Computed values

Compound; Case; Theory; Remark; ⟨ε_∞⟩
Pca2₁ Hf0.5Zr0.5O2 with In on 6.25% and Ta on 6.25% of the cation sites; fully relaxed Hf14Zr14In2Ta2O64 supercell, one special quasi-random structure; DFT (PBEsol); not checked against measurements; 5.37
erbium-doped Hf0.5Zr0.5O2, monoclinic P21/c polymorph, 18.8% cation-site substitution, 4.69% of O sites vacant as compensation; fully relaxed Hf13Zr13Er6O61 supercell, one special quasi-random structure; DFT (PBEsol); not checked against measurements; 4.88
ytterbium-doped Hf0.5Zr0.5O2, monoclinic P21/c polymorph, 6.25% cation-site substitution, 1.56% of O sites vacant as compensation; fully relaxed Hf15Zr15Yb2O63 supercell, one special quasi-random structure; r2SCAN+rVV10; not checked against measurements; 4.66
(In, Ta) co-doped monoclinic HfO2 (P21/c) with 12.5% In and 12.5% Ta on the cation sites; fully relaxed Hf24In4Ta4O64 supercell, one special quasi-random structure; hybrid DFT (HSE06); not checked against measurements; 4.34
Pca2₁ ZrO2 with 18.8% Ce on the cation sites; fully relaxed Zr26Ce6O64 supercell, one special quasi-random structure; r2SCAN+rVV10; not checked against measurements; 5.41
polar orthorhombic Hf0.5Zr0.5O2 (space group 29) with cation-site Ca at 9.38% and compensating O vacancies on 4.69% of the O sublattice; fully relaxed Zr15Hf14Ca3O61 supercell, one special quasi-random structure; hybrid DFT (HSE06); "not checked against measurements; the polar phase is strongly distorted; a more distorted form of the stress-free polar phase is lower; the cell is held, and may deform if free"; 4.35
P42/nmc tetragonal HfO2 containing 12.5% gadolinium and 12.5% niobium on the metal sites; fully relaxed Hf24Gd4Nb4O64 supercell, one special quasi-random structure; DFT (r2SCAN); "not checked against measurements; the tetragonal cell is distorted, and is tetragonal only on average"; 4.82
Pca2₁ ZrO2 with Y on 12.5% and W on 6.25% of the cation sites; fully relaxed Zr26Y4W2O64 supercell, one special quasi-random structure; r2SCAN+rVV10; not checked against measurements; 5.03
N-doped tetragonal (P42/nmc) Hf0.5Zr0.5O2 with N on 3.12% of anion sites and charge-compensating O vacancies on 1.56% of O sites; in-plane lattice fixed to the polar phase's (001) plane at 0% biaxial strain, most stable orientation of this phase, one Hf16Zr16O61N2 special quasirandom structure; DFT (LDA); not checked against measurements; 5.46
polar orthorhombic Hf0.5Zr0.5O2 (space group 29) with cation-site Sc at 18.8% and compensating O vacancies on 4.69% of the O sublattice; fully relaxed Hf13Zr13Sc6O61 supercell, one special quasi-random structure; hybrid DFT (HSE06); "not checked against measurements; the polar phase is strongly distorted; a more distorted form of the stress-free polar phase is lower"; 4.43
t-phase Hf0.5Zr0.5O2 (space group P42/nmc) with 12.5 cation% Si; fully relaxed Hf14Zr14Si4O64 supercell, one special quasi-random structure; DFT (PBEsol); "not checked against measurements; the tetragonal cell is distorted, and is tetragonal only on average; the cell is held, and may deform if free"; 5.09
Al-doped tetragonal (P42/nmc) Hf0.5Zr0.5O2 with Al on 12.5% of cation sites and compensating vacancies on 3.12% of O sites; fully relaxed Hf14Zr14Al4O62 supercell, one special quasi-random structure; hybrid DFT (HSE06); "not checked against measurements; the tetragonal cell is distorted, and is tetragonal only on average"; 4.38
Pca2₁ Hf0.5Zr0.5O2 with Ga on 9.38% and V on 9.38% of the cation sites; fully relaxed Hf13Zr13Ga3V3O64 supercell, one special quasi-random structure; DFT (LDA); not checked against measurements; 5.72
monoclinic (P21/c) HfO2 with La on 12.5% of the cation sites, Ge on 6.25% of the cation sites and compensating vacancies on 3.12% of the O sites; stress-free, one quasi-random Hf26La4Ge2O62 cell; DFT (PBEsol); not checked against measurements; 4.91
Si-doped monoclinic HfO2 (P21/c) with 12.5% of the cations substituted and the dopants clustered on neighboring sites; variable-cell relaxation to zero stress, Hf28Si4O64 supercell; DFT (PBEsol); "not checked against measurements; the monoclinic phase is strongly distorted"; 4.82
Gd-doped tetragonal (P42/nmc) ZrO2 with Gd on 6.25% of cation sites and compensating vacancies on 1.56% of O sites; in-plane lattice fixed to the polar phase's (111) plane at -3% biaxial strain, most stable orientation of this phase, one Zr30Gd2O63 special quasirandom structure; DFT (r2SCAN); "not checked against measurements; the tetragonal cell is distorted, and is tetragonal only on average"; 4.83
oxygen-deficient tetragonal Hf0.5Zr0.5O2 (P42/nmc), 1.56% of O sites vacant with no charge compensation; fully relaxed Hf16Zr16O63 supercell, one special quasi-random structure; DFT (PBEsol); not checked against measurements; 5.60
tetragonal (P42/nmc) ZrO2 with La on 3.12% of the cation sites and Nb on 3.12% of the cation sites; stress-free, one quasi-random Zr30LaNbO64 cell; r2SCAN+rVV10; not checked against measurements; 5.12
C-doped m-Hf0.5Zr0.5O2 (P21/c), 6.25 cat% C; fully relaxed Hf15Zr15C2O64 supercell, one special quasi-random structure; DFT (r2SCAN); not checked against measurements; 4.54
bismuth-doped Hf0.5Zr0.5O2, monoclinic P21/c polymorph, 12.5% cation-site substitution, 3.12% of O sites vacant as compensation; fully relaxed Hf14Zr14Bi4O62 supercell, one special quasi-random structure; hybrid DFT (HSE06); not checked against measurements; 4.51
monoclinic (P21/c) ZrO2 with Gd on 6.25% and Si on 3.12% of cation sites and compensating vacancies on 1.56% of O sites; fully relaxed Zr29Gd2SiO63 supercell, one special quasi-random structure; DFT (PBEsol); not checked against measurements; 5.14
Pb-doped tetragonal (P42/nmc) HfO2 with Pb on 6.25% of cation sites and compensating vacancies on 3.12% of O sites; fully relaxed Hf30Pb2O62 supercell, one special quasi-random structure; DFT (PBEsol); "not checked against measurements; the tetragonal cell is distorted, and is tetragonal only on average"; 5.23
polar Pca2₁ phase of HfO2 doped with N on 6.25% of anion sites and compensated by vacancies on 3.12% of O sites; variable-cell relaxation to zero stress, Hf32O58N4 supercell; hybrid DFT (HSE06); not checked against measurements; 4.58
Al-doped tetragonal (P42/nmc) ZrO2 with Al on 6.25% of cation sites and compensating vacancies on 1.56% of O sites; fully relaxed Zr30Al2O63 supercell, one special quasi-random structure; hybrid DFT (HSE06); not checked against measurements; 4.61
t-phase ZrO2 (space group P42/nmc) with 6.25 cation% Si; in-plane lattice fixed to the polar phase's (111) plane at -1% biaxial strain, most stable orientation of this phase, one Zr30Si2O64 special quasirandom structure; DFT (LDA); not checked against measurements; 5.42
monoclinic (P21/c) ZrO2 with Ga on 12.5% of the cation sites and F on 6.25% of the anion sites; stress-free, one quasi-random Zr28Ga4O60F4 cell; DFT (r2SCAN); not checked against measurements; 4.63
indium-doped ZrO2, monoclinic P21/c polymorph, 12.5% cation-site substitution, 3.12% of O sites vacant as compensation; fully relaxed Zr28In4O62 supercell, one special quasi-random structure; DFT (r2SCAN); not checked against measurements; 4.71
tetragonal (P42/nmc) ZrO2 co-doped with Y on 12.5% and Ce on 6.25% of the cation sites, with compensating vacancies on 3.12% of the O sites; fully relaxed Zr26Y4Ce2O62 supercell, one special quasi-random structure; hybrid DFT (HSE06); "not checked against measurements; the tetragonal cell is distorted, and is tetragonal only on average"; 4.60
P42/nmc tetragonal ZrO2 containing 6.25% lanthanum and 6.25% niobium on the metal sites; in-plane lattice fixed to the polar phase's (001) plane at 0% biaxial strain, most stable orientation of this phase, one Zr28La2Nb2O64 special quasirandom structure; DFT (LDA); not checked against measurements; 5.59
polar orthorhombic ZrO2 (space group 29) with cation-site Dy at 12.5% and compensating O vacancies on 3.12% of the O sublattice; fully relaxed Zr28Dy4O62 supercell, one special quasi-random structure; r2SCAN+rVV10; "not checked against measurements; a more distorted form of the stress-free polar phase is lower"; 4.87
lead-doped HfO2, monoclinic P21/c polymorph, 3.12% cation-site substitution, 1.56% of O sites vacant as compensation; fully relaxed Hf31PbO63 supercell, one special quasi-random structure; hybrid DFT (HSE06); not checked against measurements; 4.33
gadolinium- and fluorine-doped tetragonal ZrO2 (space group P42/nmc) with Gd on 3.12% of the cation sites and F on 1.56% of the anion sites; fully relaxed Zr31GdO63F supercell, one special quasi-random structure; DFT (PBEsol); not checked against measurements; 5.52